First-principles data

crystal  functional  ideal work of separation (W<sub>sep</sub>) [J m-2]  shortest interatomic distance across the interface [Å]  potential step due to the interface dipole [eV]
SrZnF<sub>4</sub>(001) (I4<sub>1</sub>/a) on top of ZrO<sub>2</sub>(100) (P4<sub>2</sub>/nmc)  r²SCAN+rVV10  1.49  2.18  -0.206